Computed values

* O vacancy with added S near the amorphous SiO2/amorphous InGaZnO4 interface, at a depth of 0.7 Å in amorphous InGaZnO4 from interface 2: DFT (r2SCAN) (remark: one site in one model; the glass itself may hold the carrier; the same calculation in HSE06 missed its lab check) (+2/0) charge transition level above the VBM of amorphous InGaZnO4 0.96 eV
* 4H-SiC, Ca_{Si} defect, 4H host, nearly Cs-symmetric S = 3/2 center at the silicon k site, net charge +1: PBEsol on HSE06 geometries (remark: such values missed their lab check; a state with opposed spins is lower; the ground state is unsure; not corrected for spin contamination; values under 150 MHz may be the supercell's; D's sign means little) spin-spin contribution to the zero-field splitting D -94 MHz, magnitude of the zero-field splitting parameter E (spin-spin contribution only) 27 MHz
* diamond cubic Si [Fd-3m], Pt on Si's site next to Zn on Si's site, charge -1, spin 1/2, about Cs symmetry, nucleus: Si with 4 Si at 2.35 to 2.36 Å, 3.92 Å from the atom with the most spin, mean of 2 alike: r²SCAN on HSE06 geometries (remark: sensitive to the k-mesh; rough, as it's sensitive to the k-mesh; the isotropic part lacks core polarization) ²⁹Si a_iso -26.7 MHz, anisotropic HF interaction constant b for ²⁹Si (defined by A∥ = a + 2b) -3.73 MHz
* amorphous indium gallium oxide with an atomic In:Ga ratio of 2:1, O atom (bonded to 1 In and 3 Ga; to 3 Ga without the defect; 3.08 Å from the defect) at an O vacancy (charge 0; the missing O was bonded to 2 In and 2 Ga; nearest metals Ga at 1.6 Å, Ga at 1.7 Å, In at 2.6 Å, In at 2.8 Å and Ga at 3.4 Å): DFT (r2SCAN) (remark: such values missed their lab check; a learned potential made the glass; includes a lasting rearrangement of the glass) nuclear quadrupole coupling constant C_Q of ¹⁷O 2.40 MHz, electric-field-gradient (EFG) asymmetry η 0.37
* freestanding (211)-oriented antipolar Pbca Hf0.5Zr0.5O2 thin film with a thickness of 5 cation layers, cations ordered in alternating Hf and Zr planes, 3 HF added to each face of the 90 Å² surface cell, Miller indices for a 10.0 × 5.2 × 5.1 Å cell: one-shot HSE06 on r²SCAN+rVV10 orbitals and geometries (remark: not checked against measurements) surface energy γ (mean of both faces, relative to the crystal and free HF at 0 K) 0.21 J m⁻², ΔE vs. bulk m-phase (P21/c) and free HF at 0 K 115.1 meV per cation, E_rel of the parent crystal (reference: bulk monoclinic P21/c) 54.8 meV per cation, binding energy per adsorbed HF relative to the pristine film (negative for favorable binding) -1.836 eV
* wurtzite AlN [P63mc, no. 186], (Zn_{Al} + Ca_{Al}) complex, charge +1, spin 3/2, about Cs symmetry, nucleus: N with 2 Al at 1.86 Å, 1 Zn at 2.07 Å and 1 Ca at 2.19 Å, 3.74 Å from the atom with the most spin: r²SCAN on HSE06 geometries (remark: a state with opposed spins is lower; the ground state is unsure; in a test radical the isotropic part was over 25% off the all-electron value) ¹⁴N isotropic hyperfine coupling constant 12.6 MHz, axial part b of the ¹⁴N hyperfine interaction (A∥ = a_iso + 2b) 9.44 MHz
* gaseous IrCl3(NH2), name: amidotrichloroiridium: binary-encounter-Bethe (BEB) theory on G0W0 levels//ωB97X-D3(BJ) (remark: not checked against measurements) 70 eV total electron ionisation (EI) cross-section 19.3 Å², 100 eV total electron ionisation (EI) cross-section 18.6 Å², 200 eV total electron ionisation (EI) cross-section 14.6 Å², 500 eV total electron ionisation (EI) cross-section 8.50 Å², 1000 eV total electron ionisation (EI) cross-section 5.13 Å²
* cubic Y2O3 [Ia-3], Ca on Y's site next to N on O's site, charge +1, spin 1/2, on the Y site with 6 O at a mean 2.28 Å, about C1 symmetry, nucleus: N with 1 O at 1.39 Å, 1 Ca at 2.36 Å and 2 Y at 2.45 to 2.61 Å, part of the defect and with the most spin: r²SCAN on HSE06 geometries (remark: in a test radical the isotropic part was over 25% off the all-electron value) ¹⁴N isotropic hyperfine coupling constant 45.6 MHz, axial part b of the ¹⁴N hyperfine interaction (A∥ = a_iso + 2b) 35.4 MHz
* freestanding (100)-oriented antipolar Pbca ZrO2 thin film with a thickness of 6 cation layers, atomic oxygen chemisorbed as peroxide, 2 per side in each 27 Å² surface cell, axes of the 10.1 × 5.3 × 5.1 Å cell: HSE06 on r²SCAN+rVV10 geometries (remark: not checked against measurements; the bare film is only metastable) oxygen adsorption energy E_ads per adatom in the peroxo configuration, with respect to the clean film and O2 (exothermic if negative) 0.273 eV, change in ionization potential relative to the bare film (from the bulk VBM, averaged over both surfaces) 1.83 eV
* a free-standing (110) film of 12 cation layers cut from anatase (I41/amd) TiO2, with 1 HF taken up on each face per 25 Å² cell: one-shot HSE06 on r²SCAN+rVV10 orbitals and geometries (remark: not checked against measurements; sensitive to the arrangement of H; the k-mesh can miss a band edge) ionization energy averaged over both surfaces 9.82 eV
* MoH2Cp2* → MoH2(Cp)* + (Cp)* on Mo(321) precovered with 10.8 H per nm², simulation cell of 1.67 nm² in the surface plane: harmonic transition-state theory on optB88-vdW//rev-vdW-DF2 (remark: the same calculation in rev-vdW-DF2 missed its lab check on clean surfaces' barriers; may be too fast, as any rise to the separated fragments isn't counted) log10 of the reactive sticking coefficient at 300 °C, neglecting site blocking by the layer 0.0
* HfSiO4/Si(001) interface with a nearby oxygen vacancy, 0.9 Å into the amorphous HfSiO4 from interface 1, the upper (001) face of Si against HfSiO4, total charge 0, reaction: Si-Si + H2 → Si-H + H-Si: DFT (r2SCAN) (remark: one path at one site in one model; only H's modes are counted; not checked against measurements) zero-point vibrational energy (ZPVE) correction to the forward barrier height, with H -0.023 eV, ZPE correction to Ea,fwd with D in place of H -0.017 eV, zero-point vibrational energy correction to the reverse activation barrier, ordinary hydrogen (¹H) -0.121 eV, ΔZPE of the reverse barrier with deuterium -0.085 eV, ZPE correction to ΔE_rxn with ordinary hydrogen (protium) 0.097 eV, ΔZPE of reaction for D 0.069 eV
* aqueous cleavage of the Si-Cl bond of Si(SiH3)3-Cl (a cluster model of silicon after a halogen's etch) by HO2⁻ (keeping its O-O bond), plus 3 explicit H2O, etchant conc. 1 M, proceeding associatively on a path other than the lowest found: PBE0-D3(BJ)/SMD//B3LYP-D4 (remark: this method missed its lab check; rough, as a constrained structure stands in for a saddle) ΔG‡ at 25 °C (maximum rise in G from the reactants or any prior minimum) 29.6 kJ mol⁻¹
* amorphous gallium zinc oxide with an atomic Ga:Zn ratio of 5:1, O atom (bonded to 3 Ga; 3.20 Å from the defect) at interstitial H (charge +1; as a hydroxyl; nearest metals Ga at 2.4 Å, Ga at 2.5 Å, Ga at 2.9 Å, Ga at 3.0 Å and Ga at 3.0 Å): DFT (r2SCAN) (remark: such values missed their lab check; a learned potential made the glass) nuclear quadrupole coupling constant C_Q of ¹⁷O 5.98 MHz, electric-field-gradient (EFG) asymmetry η 0.10
* Pca2_1 HfO2:Ca with 3.12% Ca on the cation sublattice and 1.56% compensating plus 1.56% uncompensated V_O on the O sublattice, fully relaxed, one Hf31CaO62 special quasirandom structure (SQS), single-domain, x_1 along the long axis and x_3 along P, with P referenced to fluorite: DFT (r2SCAN) (remark: not checked against measurements) piezoelectric constant e33 -1.24 C/m², piezoelectric constant e31 -1.48 C/m², piezoelectric constant e32 -1.34 C/m², piezoelectric constant e15 -0.23 C/m², piezoelectric constant e24 0.61 C/m²
* single Ta atom adsorbed on Cu(100) at a biaxial strain of −1.5%: transition-state theory on RPBE with r²SCAN+rVV10's prefactor (remark: not checked against measurements; functionals disagree on its spin; the prefactor is assumed, and may be tenfold off) site-exchange rate per path with a top-layer atom, 25 °C 860 s⁻¹, site-exchange rate per path with a top-layer atom, 100 °C 69000 s⁻¹, site-exchange rate per path with a top-layer atom, 250 °C 1e+07 s⁻¹, site-exchange rate per path with a top-layer atom, 400 °C 1.6e+08 s⁻¹